formula; space group; method; electronic density of states near the Fermi level (within about 0.4 eV) [states/eV per atom]
Nb3VRu4; P4/mmm; HSEsol; 0.661